Calculated properties

Q: What does r2SCAN+rVV10 shifted to the HSE06 gap give for rucklidgeite (PbBi2Te4)?
A: The ordinary refractive index at 589 nm is 7.17 and the refractive index along the c axis at 589 nm is 8.40.

Task: estimate the r2SCAN+U result for Fe6OF11 (Cm).
Answer: elastic stiffness constant C11 175 GPa, elastic stiffness constant C12 66.8 GPa, elastic stiffness constant C13 110 GPa, elastic stiffness constant C22 195 GPa, elastic stiffness constant C23 64.6 GPa and elastic stiffness constant C33 179 GPa

Q: What does r²SCAN give for tetragonal Y2Ni4ZnSi3 (No. 115)?
A: The interband imaginary permittivity ε″ at 0.5 eV is 87, the interband imaginary permittivity ε″ at 0.75 eV is 37, the interband imaginary permittivity ε″ at 1 eV is 25, the interband imaginary permittivity ε″ at 1.25 eV is 18, the interband imaginary permittivity ε″ at 1.5 eV is 14 and the interband imaginary permittivity ε″ at 2 eV is 14.

Task: estimate the r²SCAN result for tetragonal Ca2IrInN (No. 123).
Answer: interband imaginary permittivity ε″ at 3 eV 6.7 and interband imaginary permittivity ε″ at 5 eV 4.1

Q: What does r²SCAN give for monoclinic Ba5Au (No. 8)?
A: The net μ_spin (SOC) is 0.81 μB per formula unit.

Task: estimate the r2SCAN+U+rVV10 result for trigonal KNiRhBr6 (No. 149).
Answer: E above hull 39 meV atom⁻¹ and mass per unit volume 4.28 g cm⁻³

Q: What does r²SCAN give for triclinic InSn5 (No. 2)?
A: The real part of the dielectric function at 633 nm is -41 and the imaginary permittivity ε″ at 633 nm is 35.

Task: estimate the r²SCAN result for hexagonal Mg2Ni3In (No. 194).
Answer: formation energy from the elements -0.2 eV per atom

Q: What does r2SCAN+rVV10 give for orthorhombic KSr2NpCl8 (No. 47)?
A: The effective mass of electrons is 24.00 mₑ.

Task: estimate the r²SCAN result for Ca2Mg3Zn4 (C2/m).
Answer: formation energy from the elements -0.1 eV per atom

Task: estimate the r²SCAN result for monoclinic AgCuSe2 (No. 12).
Answer: compression modulus 40 GPa

Q: What does r²SCAN give for orthorhombic Ti5MoMn6 (No. 71)?
A: The fractional change in magnetic moment per fractional change in volume is 6.00 and the bulk modulus is 135 GPa.